Simulation summary

Ba1 Cu4 O6 Sr3 (space group P1) by PBEsol -> conduction-band effective mass 0.82 mₑ
SnGeSi5C (space group I-4) by PBEsol -> conduction-band effective mass 0.24 mₑ